Calculated properties

Within HSE06+SOC, p-type conduction in ramsdellite TiO2 is found to have a Seebeck coefficient at 600 K (doping 1e+18 per cm³) of 723 μV/K, a Seebeck coefficient at 600 K (doping 1e+19 per cm³) of 525 μV/K, a Seebeck coefficient at 600 K (doping 1e+20 per cm³) of 329 μV/K and a Seebeck coefficient at 600 K (doping 1e+21 per cm³) of 154 μV/K.